DFT results

Within PBEsol with a finer k-mesh on r²SCAN+rVV10 geometries, a shorted capacitor of polar (Pca21) Hf0.5Zr0.5O2 (001) between Mo(110) electrodes (8 cation planes thick, ordered alloy, bcc Mo strained to fit the film, abrupt single-domain model, polarization counted from cubic fluorite, polarized from bottom to top, with one O vacancy between cation planes 1 and 2 from the bottom, on a site that is fourfold in the bulk, one per 79 Å², neutral cell) (remark: not checked against measurements; the defect is spread over several sites) is found to have a vacancy formation energy (relative to O2 at 0 K, uncorrected) of 5.45 eV.